First-principles data

Within r2SCAN with spin-orbit coupling in second variation, TaMnFe3Ge [P63mc] is found to have a r2SCAN orbital moment on the atom with the largest magnetic moment of 0.009 μ_B.
Co3Ir4Sb [P4/mmm] was studied in r2SCAN with spin-orbit coupling in second variation, where its r2SCAN orbital moment on the atom with the largest magnetic moment equals 0.052 μ_B.
Within r2SCAN with spin-orbit coupling in second variation, Fe2Al3Si [Fd-3m] is found to have a r2SCAN orbital moment on the atom with the largest magnetic moment of 0.022 μ_B.
tetragonal copper manganese arsenide [P4/nmm] was studied in r2SCAN with spin-orbit coupling in second variation, where its r2SCAN orbital moment on the atom with the largest magnetic moment equals 0.009 μ_B.
MnScCr2Te6 [P-31m] was studied in r2SCAN with spin-orbit coupling in second variation, where its r2SCAN orbital moment on the atom with the largest magnetic moment equals 0.035 μ_B.
Within r2SCAN with spin-orbit coupling in second variation, Fe2IrBe [P42/mmc] is found to have a r2SCAN orbital moment on the atom with the largest magnetic moment of 0.069 μ_B.
HfMnCoAl [P4/nmm] was studied in r2SCAN with spin-orbit coupling in second variation, where its r2SCAN orbital moment on the atom with the largest magnetic moment equals -0.020 μ_B.
YScFe2CoIr [Cm] was studied in r2SCAN with spin-orbit coupling in second variation, where its r2SCAN orbital moment on the atom with the largest magnetic moment equals 0.070 μ_B.
Fe4C [Cmmm] was studied in r2SCAN with spin-orbit coupling in second variation, where its r2SCAN orbital moment on the atom with the largest magnetic moment equals 0.053 μ_B.
CsCr2OsO6 [P312] was studied in r2SCAN with spin-orbit coupling in second variation, where its r2SCAN orbital moment on the atom with the largest magnetic moment equals -0.025 μ_B.
Within r2SCAN with spin-orbit coupling in second variation, Co3Ni [P6_3/mmc] is found to have a r2SCAN orbital moment on the atom with the largest magnetic moment of 0.067 μ_B.
NiPo (nickel polonide) [P4/nmm] was studied in r2SCAN with spin-orbit coupling in second variation, where its r2SCAN orbital moment on the atom with the largest magnetic moment equals 0.041 μ_B.
Y2Fe3Ir [R-3m] was studied in r2SCAN with spin-orbit coupling in second variation, where its r2SCAN orbital moment on the atom with the largest magnetic moment equals 0.072 μ_B.
FePt (iron platinum) [Imma] was studied in r2SCAN with spin-orbit coupling in second variation, where its r2SCAN orbital moment on the atom with the largest magnetic moment equals 0.061 μ_B.
MnFe2CoPt4 [P4/mmm] was studied in r2SCAN with spin-orbit coupling in second variation, where its r2SCAN orbital moment on the atom with the largest magnetic moment equals 0.031 μ_B.
Mn2HgGa [P4/mmm] was studied in r2SCAN with spin-orbit coupling in second variation, where its r2SCAN orbital moment on the atom with the largest magnetic moment equals -0.003 μ_B.